DFT results

formula, system, theory, remark, "initial-state Hf 4f binding-energy shift from the perfect crystal (one atom 3.4 Å from the defect's centre, the lower in value of 2 sorts there) [eV]", "initial-state Hf 4f binding-energy shift from the perfect crystal (one atom 3.4 Å from the defect's centre, the higher in value of 2 sorts there) [eV]", initial-state Hf 4f binding-energy shift from the perfect crystal (mean over 2 atoms 3.5 Å from the defect's centre) [eV], initial-state Hf 4f binding-energy shift from the perfect crystal (mean over 2 atoms 3.7 Å from the defect's centre) [eV]
monoclinic HfO2, "complex formed by Si at the Hf position and a N interstitial defect, in the q = +3 charge state", r²SCAN, "such values missed their lab check, which had only other elements", 0.68, 0.93, 0.48, 0.51